Calculations on CaHF (space group P4222) with PET-OMat-S (machine-learned potential) yield an energy relative to the F-43m order of -14.75 meV/atom. Calculations on NiO2 (space group Fm-3m, cubic) with r²SCAN (remark: doubtful: it includes the strain energy of another functional's geometry) yield an energy relative to the P-3m1 structure of 590.9 meV/atom.